HSE06 hybrid DFT run on PrPaO4 (I41/amd) (remark: without spin-orbit coupling) finished: n-type Fermi surface complexity factor Nv*K* from HSE06 = 3.9, HSE06 conduction-band effective mass in the light-mass direction = 1.84 m₀, HSE06 electron effective mass along the heaviest direction = 3.35 m₀, smallest HSE06 direct gap between the first and second conduction bands near the band edge = 0.19 eV, assured Fermi surface complexity factor for electrons from HSE06 = 3.9, assured electron DOS mass mde calculated with the HSE06 hybrid functional = 5.34 m₀
r2SCAN meta-GGA run on Ni25Si9 (No. 147), (20-21) slab, no spin finished: E_surf = 2.32 J/m²
HSE06 hybrid DFT run on Br48Er7Na24Sb (No. 2) (remark: 4f levels left out) finished: computed band-gap energy = 4.10 eV
r2SCAN meta-GGA run on As23Ir8Mn (No. 6) finished: modulus of elasticity in shear = 85 GPa, Young's modulus E = 211 GPa
r2SCAN meta-GGA run on Al6Fe (No. 63), N in an interstitial position finished: E_bind (single N interstitial) = 1.37 eV, excess volume of the cell with one added N atom over the pristine cell = 8.3 Å³, difference in total cell magnetic moment (with minus without one interstitial N atom) = 0.00 Bohr magnetons
r2SCAN meta-GGA run on B6CaO10 (No. 14) finished: theoretical density = 2.54 g cm⁻³, energy above the convex hull of competing phases = -6 meV/atom, cohesive energy per atom = 6.71 eV per atom; vs experiment: density 2.546 g/cm³ (single crystal, X-ray density, X-ray diffraction)
DFT (PBEsol) run on Ti4Zn3Ga (Pmmm) finished: E_f = -0.30 eV per atom
r2SCAN meta-GGA run on L12 LuPt3 (Pm-3m) finished: E_f = -1.12 eV per atom
r2SCAN meta-GGA run on CaB12 (Fm-3m) finished: theoretical density = 2.67 g cm⁻³, cohesive energy per atom = 6.02 eV per atom, density of states at the Fermi energy = 0.013 per eV per atom
HSE06 hybrid DFT run on B5CsO8 (No. 62) finished: computed band-gap energy = 7.61 eV
r2SCAN meta-GGA run on Hf3NNi (No. 63) finished: magnetic moment per atom = 0.00 μB/atom
r2SCAN meta-GGA run on Ca3Al2Ge2 (Immm) finished: theoretical density = 3.05 g cm⁻³, energy above the convex hull of competing phases = -12 meV/atom, cohesive energy per atom = 3.64 eV per atom, density of states at the Fermi energy = 0.25 per eV per atom
HSE06 hybrid DFT run on Mg5SeS4 (R-3m) finished: E_f = -1.54 eV per atom
r2SCAN meta-GGA run on LaAuZnAs2 (P3m1) finished: E_f = -0.81 eV per atom
an optimally tuned hybrid with spin-orbit coupling run on corundum-type In2O3 (No. 167) finished: computed band-gap energy = 3.17 eV; vs experiment: band gap 3.0 eV (corundum type, approximate)
r²SCAN+rVV10 run on AgPPtS2 (No. 36) finished: theoretical density = 7.28 g cm⁻³, energy above the convex hull of competing phases = 3 meV/atom, cohesive energy per atom = 4.22 eV per atom